Computed values

According to rev-vdW-DF2//r²SCAN+rVV10, the etch step (*O)2Si(OH)2 + HF(g) → (*O)2SiF(OH) + H2O(g) (HF replacing OH) on α-quartz SiO2(0001) with 9.7 geminal silanols per nm² (1.44 nm² cell) (remark: not checked against measurements) has an E_ads before reaction (negative = bound) of -0.55 eV, a reaction energy ΔE = E(separated products) − E(separated reactants) of 0.02 eV, a lowest reaction energy found among the sites, separated reactants to separated products of -0.07 eV, a ΔE from separated reactants to adsorbed products, prior to desorption of -0.51 eV and a ΔE_des of the gaseous product of 0.53 eV.
According to HSE06 on r²SCAN geometries, an In atom (bonded to 4 O and 1 H; to 5 O without the defect; 1.90 Å from the defect) at an O vacancy holding one H (charge +1; as H on metal; the missing O was bonded to 1 In, 1 Ga and 1 Zn; nearest metals In at 2.1 Å, Zn at 2.4 Å, Ga at 3.3 Å, In at 3.5 Å and Zn at 3.7 Å) in low-density a-InGaZnO4 model with ρ = 5.24 g·cm⁻³ (remark: such values missed their lab check, which had only other elements; a learned potential made the glass; includes a lasting rearrangement of the glass; the sign means little, as η is near 1) has a ¹¹⁵In NMR quadrupolar coupling parameter C_Q of -213 MHz.